Calculated properties

The (0001) facet of Sb₂TeBr in R3̄m, No. 166 was studied in r2SCAN+rVV10, where its surface energy per unit area equals 0.11 J/m2.
LaCo2Ga9 in P6/mmm was studied in PBEsol, where its K0 equals 97 GPa.
Sm₃CuSiS₇ in P6₃, No. 173 was studied in r2SCAN+rVV10, where its ΔEf equals -1.83 eV per atom.
Within PBEsol, YSc₄Zr in Amm2, No. 38 is found to have a shear modulus G of 33 GPa and a Young modulus of 83 GPa.
Within r2SCAN, AgZnGaS₃ in I4̄2d, No. 122 is found to have a ΔEf of -0.73 eV per atom.
Sc₄Os₇Ge₆ in Im3̄m, No. 229 was studied in r2SCAN, where its ωp,mid/ωp,max (principal values) equals 1, its total solar absorptance of a smooth, flat surface equals 50 %, its visible light transmittance of a film 10 nm thick equals 25 %, its −Re(ε)/Im(ε) at a wavelength of 633 nm equals 0.00, its reflectivity R(λ = 633 nm) equals 49 % and its reflectance contrast between polarisations at 633 nm equals 0 points.
Within r2SCAN, the (102) facet of ZnBeGe₂N₄ in I4̄, No. 82 is found to have a surface energy per unit area of 2.15 J/m2.
Within r2SCAN, Zr₅Zn₄ in P6₃/mcm, No. 193 is found to have a largest atom-resolved magnetic moment of 0.35 Bohr magnetons, a saturation magnetic polarisation Js of 0.00 T, a Fermi-level spin polarization magnitude of 0.00 % and a lowest energy among non-FM spin configurations, referenced to FM of -4 meV per magnetic atom.
Within r2SCAN+U, Ag₂ZnMnO₄ in P2/c, No. 13 is found to have a cell volume per atom of 12.0 Å^3/atom.
Ca₃ErPd₄ in Im3̄m, No. 229 was studied in r2SCAN, where its cell volume per atom equals 21.1 Å^3/atom.
ordered MgTe₀.₅Se₀.₅ in P4̄m2, No. 115 was studied in r2SCAN, where its lattice thermal conductivity along the most conductive direction at room temperature (BTE, r2SCAN) equals 15.68 W/(m K) and its r2SCAN isotope effect P = (κ_pure − κ_nat)/κ_nat on the lattice thermal conductivity at room temperature equals 6.8 %.
The (210) surface of In5Se8 in F-43m was studied in r2SCAN+rVV10 (remark: perhaps lowered by a distortion), where its surface energy per unit area equals 0.30 J/m2.
Within Boltzmann equation in PET-OMat, on a structure that the potential relaxed and DFT didn't, magnesium orthosilicate (Mg₂SiO₄) in Pnma, No. 62 (temperature: 300, grain: 20) is found to have a direction-averaged κL for 20 nm grains at room temperature from the phonon BTE with an MLIP of 4.08 W/(m K).
The (202̄1) facet of MnBe₂ in P6₃/mmc, No. 194 was studied in r2SCAN, where its surface energy per unit area equals 2.66 J/m2.
Ag₃TaS₄ in P4̄3m, No. 215 was studied in harmonic phonons in HSE06 (as a correction to r2SCAN's), where its first moment of the normalized HSE06 phonon DOS equals 178 1/cm, its HSE06 zero-point energy equals 33.2 meV/atom, its lowest phonon frequency at cell-doubling wavevectors (HSE06, negative if imaginary) equals 22 1/cm, its highest phonon wavenumber from the HSE06 hybrid functional equals 413 1/cm and its average Ag force constant calculated with the HSE06 hybrid functional equals 52.7 N/m.
Sc5Ti3N8 in R-3m (temperature: 1600) was studied in PET-MAD, where its difference between the highest and lowest coefficients of linear thermal expansion along the lattice axes over 300–1600 K, from molecular dynamics with a universal machine-learning interatomic potential equals 0.7 ×10⁻⁶ K⁻¹.